Calculated properties

OH-terminated amorphous HfO$_{2}$ (6.7 OH nm⁻²), Hf(NO3)4 adsorbed on a full inhibitor layer of (dimethylamino)trimethylsilane (bound by SiMe3(NMe2) + H* → SiC3H9* + C2H7N; 2.5 per nm²), less one molecule per cell,, 1.19 nm² cell by transition-state theory on HSE06-D3(BJ)//r²SCAN+rVV10 (remark: not checked against measurements; one patch of a glass that a learned potential made; with estimated vibrations) => Arrhenius parameter E$_{a}$ of molecular desorption at 250 °C 1.95 eV, decadic logarithm of the molecular desorption rate constant in s⁻¹ at 150 °C -1.7, decadic logarithm of the molecular desorption rate constant in s⁻¹ at 250 °C 2.7, decadic logarithm of the molecular desorption rate constant in s⁻¹ at 350 °C 5.7